Calculated properties

rev-vdW-DF2 predicts that BH2OC(CF3)(CHC(CF3)(O)) adsorbed on Ir(100) (remark: a lower, chelated state may have been missed; some starts fell apart, so it may be short-lived) has an O–C bond distance in the adsorbate of 1.46 Å, a maximum C-C bond length within the adsorbate of 1.57 Å and a longest C–F bond in the adsorbed species of 1.36 Å.